Simulation summary

r2SCAN meta-GGA predicts that B<sub>4</sub>AlNP<sub>4</sub> in R3m has a density of 2.985 g/cm³, a mean distance to the nearest neighbour of 1.883 Å, a lattice constant a of 3.188 Å, a lattice constant c of 39.45 Å and a mean distance from the B site to its first shell of neighbours of 1.929 Å.